First-principles data

tetragonal Ca$_{2}$ZnN$_{2}$(001)/tetragonal AgYTe$_{2}$(001) by r2SCAN+rVV10 with HSE06 band edges => barrier height for holes going from Ca$_{2}$ZnN$_{2}$ to AgYTe$_{2}$ 0.112 eV, barrier height for electrons going from AgYTe$_{2}$ to Ca$_{2}$ZnN$_{2}$ 0.274 eV
Pb–InAlAs$_{2}$(001) interface by r2SCAN with HSE06 band edges (remark: this method failed a lab check: a barrier's change between two contacts on one III–V crystal; this method failed a lab check: a barrier's change between two nitrides or other such compounds on Si or Ge) => n-type barrier height 0.695 eV, p-type barrier height 0.665 eV